Simulation summary

| Compound | Symmetry | Case | Functional | Remark | Result |
|---|---|---|---|---|---|
| Rh | Fm-3m, cubic | self-supporting film (orientation (111), thickness 3.08 nm), slab of 14 atomic layers, ordered H adlayer (8 atoms/nm²) on the top surface | r²SCAN | magnetic here, unlike the bulk, perhaps spuriously; functionals differ widely on its moments | DOS(EF) normalised by the number of atoms in the conductor 1.31 states/(eV atom) |
| Si2 W1 | I4/mmm, tetragonal | self-supporting film (orientation (110), thickness 1.14 nm), 5 atomic layers thick, top surface covered by an ordered oxygen overlayer at 5.6 atoms nm⁻², T = 300 K, current ∥ [1-1-1] | r²SCAN | not checked against measurements | Sharvin conductance per unit width with EF shifted by -0.2 eV 6.25 G₀/nm; Sharvin conductance per unit width with EF shifted by -0.1 eV 5.48 G₀/nm; Sharvin conductance per unit width with EF shifted by +0.1 eV 4.50 G₀/nm; Sharvin conductance per unit width with EF shifted by +0.2 eV 3.72 G₀/nm |